compound; symmetry; case; functional; remark; result; experiment
calcite-type MnCO₃; -; -; r2SCAN; -; "lattice parameter a 4.775 Å; lattice parameter c 15.51 Å; volumetric mass density 3.739 g/cc; mean distance to the closest neighbouring atom 1.470 Å; shortest O–neighbor distance in the first coordination shell 1.292 Å; d_max from O to its first coordination shell 1.292 Å"; a = 4.777, c = 15.664 Å (calcite type (rhodochrosite), 299 K, X-ray diffraction), density 3.72 g/cm³ (rhodochrosite, from X-ray cell)
Pb₃MgHg₂Te₆; Cmmm; at 4 GPa; r2SCAN; -; "lattice parameter a 6.193 Å; lattice constant b 18.24 Å; lattice parameter c 6.203 Å; volumetric mass density 8.594 g/cc; mean distance to the closest neighbouring atom 2.984 Å; shortest Te–neighbor distance in the first coordination shell 2.839 Å"; -
NbO₂; I4₁/amd; +1.5% biaxial strain in the (001) plane; r2SCAN; -; "lattice parameter a 4.073 Å; lattice parameter c 8.761 Å; volumetric mass density 5.709 g/cc; mean distance to the closest neighbouring atom 2.037 Å; shortest Nb–neighbor distance in the first coordination shell 2.037 Å; d_max from Nb to its first coordination shell 2.137 Å"; unstrained NbO2 (I41/a): density 5.9 g/cm³ (single crystal, 293 K)
BiSb₃S₃; R3̄m; +1% biaxial strain in the (0001) plane; r²SCAN+D3(BJ); -; "lattice parameter a 4.103 Å; lattice parameter c 78.04 Å; volumetric mass density 5.872 g/cc; mean distance to the closest neighbouring atom 2.788 Å; shortest S–neighbor distance in the first coordination shell 2.720 Å; d_max from S to its first coordination shell 2.998 Å"; -
PdSn₃; Pmmn; +1% biaxial strain in the (001) plane; r2SCAN; -; "lattice parameter a 3.560 Å; lattice constant b 6.073 Å; lattice parameter c 8.732 Å; volumetric mass density 8.138 g/cc; mean distance to the closest neighbouring atom 2.781 Å; shortest Pd–neighbor distance in the first coordination shell 2.756 Å"; -
eta2-AlCu; -; +1.5% biaxial strain in the (001) plane; r2SCAN; -; "lattice parameter a 12.15 Å; lattice constant b 4.130 Å; lattice parameter c 6.825 Å; volumetric mass density 5.388 g/cc; mean distance to the closest neighbouring atom 2.455 Å; shortest Cu–neighbor distance in the first coordination shell 2.398 Å"; unstrained AlCu (η, C2/m): density 5.31 g/cm³
RhCoAl₂; Fm3̄m; -; PBEsol; -; "lattice parameter a 5.812 Å; volumetric mass density 7.303 g/cc; mean distance to the closest neighbouring atom 2.516 Å"; -
CrFe2Ni5; I4/mmm; -; PBEsol; doubtful; "lattice parameter a 4.925 Å; lattice parameter c 7.087 Å; volumetric mass density 8.832 g/cc; mean distance to the closest neighbouring atom 2.462 Å; shortest Fe–neighbor distance in the first coordination shell 2.462 Å; d_max from Fe to its first coordination shell 2.484 Å"; -